Crystal & Case & Method & Remark & Result \\
\hline
bare Cu(100) & ordered monolayer of the sulfonic acid C18H38O3S (R-SO3H → RSO3* + ½ H2, R = octadecyl), 4.51 molecules per nm², 2 per cell & r²SCAN+rVV10 on rev-vdW-DF2 geometries & not checked against measurements & reaction energy per molecule (from the uncoated surface and the gas, negative if favourable) -3.17 eV; work function of the uncoated surface 4.65 eV \\
Mo(110) (clean surface) & ordered monolayer of the alkyne C12H5F17 (R-C≡CH → RCC* + ½ H2, R = 1H,1H,2H,2H-perfluorodecyl), 3.58 molecules per nm², 1 per cell & BEEF-vdW on rev-vdW-DF2 geometries & not checked against measurements & reaction energy per molecule (from the uncoated surface and the gas, negative if favourable) -3.80 eV; work function of the uncoated surface 4.79 eV \\
bare (100) surface of TiN & ordered monolayer of the phosphonic acid C4H11O3P (R-PO(OH)2 → RPO3* + H2, R = butyl), 3.74 molecules per nm², 1 per cell & optB88-vdW on rev-vdW-DF2 geometries & not checked against measurements & reaction energy per molecule (from the uncoated surface and the gas, negative if favourable) -3.33 eV \\
W(110) (clean surface) & ordered monolayer of the carboxylic acid C19H38O2 (R-COOH → RCOO* + ½ H2, R = octadecyl), 4.72 molecules per nm², 1 per cell & optB88-vdW on rev-vdW-DF2 geometries & not checked against measurements & reaction energy per molecule (from the uncoated surface and the gas, negative if favourable) -4.37 eV \\
Co(0001) (clean surface) & ordered monolayer of the thiol C4H10S (R-SH → RS* + ½ H2, R = butyl), 4.76 molecules per nm², 1 per cell & rev-vdW-DF2 & not checked against measurements & reaction energy per molecule (from the uncoated surface and the gas, negative if favourable) -1.97 eV; reaction energy per area (from the uncoated surface and the gas, negative if favourable) -9.4 eV/nm²; work function of the uncoated surface 5.22 eV \\
bare wurtzite ZnO(10-10) & ordered monolayer of the phosphonic acid C18H39O3P (R-PO(OH)2 → RPO3H* + H*, R = octadecyl, H* on a surface anion), 2.39 molecules per nm², 2 per cell & optB88-vdW on rev-vdW-DF2 geometries & not checked against measurements; protons moved, so the layer isn't quite the equation's product & reaction energy per molecule (from the uncoated surface and the gas, negative if favourable) -5.28 eV \\
bare (111) surface of Cu$_{2}$O & ordered monolayer of the phosphonic acid C11H26NO3P (R-PO(OH)2 → RPO3H* + H*, R = 11-aminoundecyl, H* on a surface anion), 4.84 molecules per nm², 3 per cell & rev-vdW-DF2 & not checked against measurements; a non-stoichiometric surface may be more stable; not every molecule is bonded to the surface; protons moved, so the layer isn't quite the equation's product; includes a rearrangement of the surface & reaction energy per molecule (from the uncoated surface and the gas, negative if favourable) -2.87 eV; reaction energy per area (from the uncoated surface and the gas, negative if favourable) -13.9 eV/nm² \\
bare monoclinic HfO2(001) & ordered monolayer of the alcohol C18H38O (R-OH → RO* + H*, R = octadecyl, H* on a surface anion), 2.53 molecules per nm², 2 per cell & rev-vdW-DF2 & not checked against measurements & reaction energy per molecule (from the uncoated surface and the gas, negative if favourable) -3.60 eV; reaction energy per area (from the uncoated surface and the gas, negative if favourable) -9.1 eV/nm² \\
Ru(0001) (clean surface) & ordered monolayer of the phosphonic acid C2H7O3P (R-PO(OH)2 → RPO3H* + ½ H2, R = ethyl), 3.17 molecules per nm², 1 per cell & optB88-vdW on rev-vdW-DF2 geometries & not checked against measurements & reaction energy per molecule (from the uncoated surface and the gas, negative if favourable) -2.25 eV \\
bare (101)-oriented anatase TiO$_{2}$ substrate & ordered monolayer of the carboxylic acid C9H18O2 (R-COOH → RCOO* + H*, R = octyl, H* on a surface anion), 2.58 molecules per nm², 1 per cell & rev-vdW-DF2 & not checked against measurements & reaction energy per molecule (from the uncoated surface and the gas, negative if favourable) -1.83 eV; reaction energy per area (from the uncoated surface and the gas, negative if favourable) -4.7 eV/nm² \\
bare rutile SnO2(110) & ordered monolayer of the thiol C18H38S (R-SH → RS* + H*, R = octadecyl, H* on a surface anion), 2.33 molecules per nm², 1 per cell & BEEF-vdW on rev-vdW-DF2 geometries & not checked against measurements; sensitive to the slab's thickness & reaction energy per molecule (from the uncoated surface and the gas, negative if favourable) -2.65 eV \\
bare (0001)-oriented α-Al$_{2}$O$_{3}$ substrate & ordered monolayer of the alcohol C18H38O (R-OH → RO* + H*, R = octadecyl, H* on a surface anion), 3.41 molecules per nm², 2 per cell & optB88-vdW on rev-vdW-DF2 geometries & not checked against measurements & reaction energy per molecule (from the uncoated surface and the gas, negative if favourable) -3.88 eV \\
Ir(111) (clean surface) & ordered monolayer of the thiol C18H38S (R-SH → RS* + ½ H2, R = octadecyl), 3.93 molecules per nm², 1 per cell & BEEF-vdW on rev-vdW-DF2 geometries & not checked against measurements; a thicker slab probably binds a little more strongly & reaction energy per molecule (from the uncoated surface and the gas, negative if favourable) -2.51 eV \\
(101) face of α-cristobalite (SiO$_{2}$) bearing 4.9 single silanol groups per square nanometre & ordered monolayer of the silanetriol C11H26O3Si (O-H* + R-Si(OH)3 → O-Si(OH)2R* + H2O, R = undecyl), 4.9 molecules per nm², 2 per cell & BEEF-vdW on rev-vdW-DF2 geometries & not checked against measurements; the silanes aren't cross-linked & reaction energy per molecule (from the uncoated surface and the gas, negative if favourable) -1.10 eV \\
bare Ta(110) & ordered monolayer of the thiol C4H10S (R-SH → RS* + ½ H2, R = butyl), 4.35 molecules per nm², 1 per cell & optB88-vdW on rev-vdW-DF2 geometries & not checked against measurements & reaction energy per molecule (from the uncoated surface and the gas, negative if favourable) -3.06 eV \\
Pt(111) (clean surface) & ordered monolayer of the thiol C12H10S (R-SH → RS* + ½ H2, R = biphenyl-4-yl), 5 molecules per nm², 2 per cell & BEEF-vdW on rev-vdW-DF2 geometries & not checked against measurements & reaction energy per molecule (from the uncoated surface and the gas, negative if favourable) -0.84 eV; work function of the uncoated surface 5.92 eV \\
Ag(111) (clean surface) & ordered monolayer of the carboxylic acid C13H26O2 (R-COOH → RCOO* + ½ H2, R = dodecyl), 4.63 molecules per nm², 1 per cell & r²SCAN+rVV10 on rev-vdW-DF2 geometries & not checked against measurements & reaction energy per molecule (from the uncoated surface and the gas, negative if favourable) -1.38 eV; work function of the uncoated surface 4.53 eV \\
Si(111), with one H on each top Si atom & ordered monolayer of the alkyne C20H38 (Si-H* + R-C≡CH → Si-CH=CHR*, R = octadecyl), 5.21 molecules per nm², 2 per cell & BEEF-vdW on rev-vdW-DF2 geometries & not checked against measurements & reaction energy per molecule (from the uncoated surface and the gas, negative if favourable) -1.33 eV \\
Au(111) (clean surface) & ordered monolayer of the carboxylic acid C9H18O2 (R-COOH → RCOO* + ½ H2, R = octyl), 5.49 molecules per nm², 2 per cell & BEEF-vdW on rev-vdW-DF2 geometries & not checked against measurements; without the herringbone reconstruction & reaction energy per molecule (from the uncoated surface and the gas, negative if favourable) 0.24 eV; work function of the uncoated surface 5.37 eV \\
clean monoclinic WO$_{3}$(001) & ordered monolayer of the sulfonic acid C8H18O3S (R-SO3H → RSO3* + H*, R = octyl, H* on a surface anion), 3.69 molecules per nm², 2 per cell & BEEF-vdW on rev-vdW-DF2 geometries & not checked against measurements & reaction energy per molecule (from the uncoated surface and the gas, negative if favourable) -1.20 eV \\